clean TiN(100), Mo(CO)6 adsorbed on a full inhibitor layer of benzotriazole (bound by benzotriazole → C6H4N3* + ½ H2; 5.0 per nm²), less one molecule per cell,, 1.78 nm² supercell, gas pressure 10 Pa / transition-state theory on optB88-vdW//r2SCAN+rVV10 (remark: not checked against measurements; with estimated vibrations) / log10(θ) at adsorption-desorption equilibrium for the intact molecule, 250 °C, reactions ignored -8.5